Calculated properties

At the r2SCAN+rVV10 level, a single W adatom on Mo(110) with Zn in a quarter of its top layer (remark: not checked against measurements; the added element's arrangement is assumed) shows a hopping barrier along the easiest diffusion direction of 1.637 eV and a barrier for replacement of a surface-layer atom by the adatom (exchange process) of 1.200 eV.
According to HSE06, Se on O's site in monoclinic ZrO2 in P21/c (on the O site with 4 Zr neighbours at a mean 2.21 Å, net spin 0 μB at charge +4 and 1 μB at charge +3, in a metastable form at charge +3) (remark: it has rearranged away from the named sites; one charge is never the lowest (negative U); the carrier changes its orbital on the way; such barriers missed their lab check, and real ones can be far lower) has an activation barrier for capture of an electron at charge +4, Marcus model of 0.03 eV.
According to PBEsol on r2SCAN+rVV10 geometries, a free-standing (101) film of 6 cation layers cut from tetragonal (P42/nmc) Hf0.5Zr0.5O2 (indexed on a 3.6 × 3.6 × 5.2 Å cell, Hf and Zr in alternate planes, bare, doped with 2 Lu for Hf and 1 O vacancy per 45 Å² cell, dopants in the second cation layer) (remark: not checked against measurements) has a Lu solution energy with bixbyite Lu2O3 as source and monoclinic HfO2 as sink of -0.601 eV per Lu and a change in the vacuum level difference across the slab relative to the undoped slab (surface closer to the dopants minus surface farther away) of -0.94 eV.
According to RPBE ΔSCF on r2SCAN+rVV10 geometries, a C atom (in C4F4; bonded to F and 2 C; C-F 1.34 Å, C-C 1.35 to 1.48 Å) of reacted hexafluorobutadiene (split into 2 × F (on Al) and C4F4 (on Al)) on clean (111) surface of aluminum (at a coverage of 0.91/nm²) (remark: its lab check passed, but had no case like this; other products may be lower) has a C 1s core-level binding energy relative to EF (calibrated against one experimental peak) of 285.26 eV.
According to r2SCAN, H in an interstitial position adjacent to a vacancy on the C sublattice in 3C-silicon carbide (3C polytype, charge +1, Cs but nearly C2v symmetry, local vibrational mode: the 2nd highest of 2, a bend or wag of H across its bonds to Si and Si) (remark: may lie within the host's longitudinal optical band) has a fraction of the mode's kinetic energy localized on the defect's H atom of 0.74 and an angle between ⟨100⟩ and the displacement of the defect H atom of 9 deg.
At the LDA level, (La, Sc) co-substituted perovskite BaTiO3 (2 La on Ba sites and 2 Sc on Ti sites per 8 formula units) (disorder modeled by one quasirandom supercell at zero stress) (remark: not checked against measurements) shows a relative energy ΔE referenced to 0.75 perovskite BaTiO3 and 0.25 perovskite LaScO3 of 21.6 meV per formula unit.
According to r2SCAN on r2SCAN+rVV10 geometries, a C atom (in CH3; bonded to 3 H, and to O of the surface) of reacted AlMe2Cl (split into CH3AlCl (on Cu and O) and CH3O (with O from the slab, with no bond to the surface)) on clean Cu2O(111) (at a coverage of 0.81/nm²) (remark: another termination may be more stable; the surface is metastable, as it has a lower form; other products may be lower) has a Q_Bader of C (ground state) of 0.45 e.
According to r2SCAN, N migration by the interstitial mechanism in TiC in Fm-3m (at rest N takes a site of C and pushes that atom out, at the highest saddle for diffusion in three dimensions, N next to 1 C) has a q_Bader(N) of -1.36 e and a Bader atomic volume of nitrogen of 7.8 Å³.
According to HSE06 ΔSCF on r2SCAN+rVV10 geometries, a surface Ga atom (bonded to 5 O, and to O of the adsorbate; 1.8 Å below the adsorbate-free surface's top heavy atom) beside the adsorbed product of the step O-GaMe2* + O3 → O-GaMe(OOOMe)* (earlier: GaMe3 binds at O-H and loses Me as CH4) on hydroxylated β-Ga2O3(010), with 5.8 terminal OH and 5.8 bridging OH per nm² (coverage 0.73 per nm²) (remark: its lab check passed, but had no case like this; the product may have lower forms) has a Ga 2p3/2 chemical shift referenced to the substrate's own Ga 2p3/2 line of -0.15 eV.
At the HSE06 on r2SCAN geometries level, an O atom (bonded to 4 Zn at 1.95 to 2.00 Å) in a-In-Zn-O (cation ratio In:Zn = 1:5) (defect-free, melt-quenched sample 5) (remark: such values missed their lab check; a learned potential made the glass) shows a ¹⁷O NMR quadrupolar coupling parameter C_Q of 1.17 MHz.
At the r2SCAN level, monoclinic (P21/c) ZrO2 with Mg on 3.12% of the cation sites and Mo on 3.12% of the cation sites (stress-free, one quasi-random Zr30MgMoO64 cell) (remark: not checked against measurements) shows an energy difference from the polar Pca2_1 phase, E − E(Pca2_1) of -47.7 meV per formula unit.
According to r2SCAN, N in an interstitial position adjacent to a Ti-on-Hf substitution in monoclinic hafnium oxide in #14 (M_tot = 0 μ_B at q = -1, M_tot = 1 μ_B at q = -2, metastable state at q = -1) (remark: one charge is never the lowest (negative U)) has a mass-weighted atomic displacement between the relaxed -1 and -2 charge states of 1.59 amu^½ Å and a largest shift in atomic position between the relaxed -1 and -2 charge states of 0.12 Å.
At the rev-vdW-DF2 level, CH3CH2I on CO/Rh(111) at a precoverage of 9.9 CO/nm² (surface cell area 1.01 nm²) (remark: this method missed its lab check on clean surfaces) shows a binding energy to the surface (negative if bound) of -0.88 eV and an adsorption energy relative to that on the clean surface (positive = destabilized) of 0.46 eV.
According to TASK on r2SCAN geometries, anatase TiO2 (I41/amd) doped with Ta on 6.25% of the Ti sites (1.8×10²¹ cm⁻³) (periodic neutral impurities, r2SCAN lattice of the undoped host, spin-orbit coupling neglected) (remark: not checked against measurements) has a rigid-band EF − E_CBM of the pure host at equal electron concentration of 0.431 eV and a N(EF) of the undoped host with rigid bands filled to the same electron concentration of 8.7e+21 per eV per cm³.
At the rev-vdW-DF2 level, diffusion of the Mo vacancy in bulk tetragonal MoSi2 (remark: the same calculation in r2SCAN missed its lab check) shows an E_mig of 5.41 eV.
According to PBEsol, the band of the O-C stretch of CH bonded to two C and O (mixed with the C-C stretch of CH3 bonded to C; one mode per cell) at the reacting site after the step O-AlMe(OiPr)* + H2O → O-Al(OH)(OiPr)* + CH4 (earlier: AlMe2(OiPr) monomer binds at O-H and loses Me as CH4) on a-InGaZnO4 with 6.9 surface OH sites per nm² (cell area 1.2 nm²) (remark: such values missed their lab check in r2SCAN+rVV10; one small patch, and a learned potential made the glass; the product may have lower forms) has a harmonic wavenumber of 944 cm⁻¹.
At the rev-vdW-DF2 level, the band of the bend of CH bonded to two C and Ru (mixed with the Si-O stretch of OH bonded to Ru and Si; the 5th highest in wavenumber of 5 such; 7 modes per cell) at the reacting site before the step O-Ru(C5H5)* + H2O → O-Ru(OH)* + CpH (earlier: RuCp2 binds at O-H and loses Cp as CpH) on α-cristobalite SiO2(101) with 4.9 single silanols per nm² (1.6 nm² cell) (remark: such values missed their lab check in r2SCAN+rVV10) shows a harmonic band position averaged over modes with intensities as weights of 824 cm⁻¹.
According to HSE06 ΔSCF on r2SCAN+rVV10 geometries, an N atom (in a molecule with no bond to the surface; bonded to H, C and Si; donating an H bond to O) of intact adsorbed SiH2(NHtBu)2 on surface-hydroxylated (0001) α-Al2O3 (areal density of bridging OH = 15.3 nm⁻²) (at a coverage of 0.73/nm²) (remark: its lab check passed, but had no case like this) has a N 1s core-level binding energy (CLBE, from the surface's pre-adsorption vacuum level, aligned to one measured peak) of 402.45 eV.
At the rev-vdW-DF2 level, the reaction Ru(EtCp)2* → Ru(EtCp)* + (EtCp)* on Ru(0001) precovered with 3.8 CO per nm² (1.59 nm² cell) (remark: the saddle is mainly another motion than the bond's breaking) shows a length of the breaking Ru-C bond in the transition state of 2.19 Å, a magnitude of the imaginary frequency at the transition state in the rigid-slab approximation of 56 cm⁻¹, a net Bader charge of the adsorbate at the transition state of 0.11 e and an E_ZPE(TS) − E_ZPE(IS) of -0.08 eV.
According to B3LYP-D4/C-PCM, TS3 for Si–O cleavage by H3PO4 in the SiO2 cluster model Si(OSiH3)(OH)2-OSiH3 in aqueous solution (6 further explicit waters, etchant at 1 mol/L, associative path; at this point: Si-O breaks) has a Si–O distance to the leaving group of 2.331 Å and an imaginary frequency (absolute value) of 90 cm⁻¹.
At the r2SCAN+rVV10 level, the reaction Si-H* + MnCp2 → Si-Mn(C5H5)* + CpH (ligand exchange on a hydrogen-ended surface) on silicon (100)-(2×1) surface, dimer dangling bonds each saturated by one H (1.18 nm² surface cell) (remark: not checked against measurements; the path was followed in a higher electronic state) shows a reaction energy to the adsorbed product state, referenced to the separated reactants, before desorption of -0.69 eV and a desorption energy of the gas-phase product of 0.90 eV.
At the r2SCAN level, interstitial Ar in ZrSi2 in Cmcm (another low site, Ar takes a site of Si and pushes that atom out, Ar next to 2 Zr and 7 Si, host Si displaced off the lattice sites, 0.66 Å from the nearest ideal Si site) (remark: not checked against measurements) shows a relative energy E_rel with respect to the site most favoured by r2SCAN (Ar with 2 Zr and 7 Si neighbours, host Si pushed off its lattice site, no zero-point correction) of 0.03 eV.
At the HSE06 on r2SCAN geometries (VASP) level, O on Sb's site at the intrinsic stacking fault on (111) in AlSb in F-43m (charge +1) (remark: not checked against measurements; uncertain by about 0.005 eV from the potential step across the fault) shows a dopant segregation energy at the site closest to the fault plane, taken from the side of the polar fault with the lower dopant energy, negative values meaning segregation is favored of -0.044 eV and a dopant segregation energy at the most favorable site near the fault, taken from the side of the polar fault with the lower dopant energy, negative values meaning segregation is favored of -0.054 eV.
At the r2SCAN+rVV10 level, layered hexagonal (held flat) GaN with Zn on 37.5% of the cation sites and Mo on 12.5% of the cation sites (stress-free, one quasi-random Ga24Zn18Mo6N48 cell) (remark: not checked against measurements; an electronic state is unsure) shows a unit-cell parameter a of 3.338 Å and a unit-cell edge c of 4.750 Å.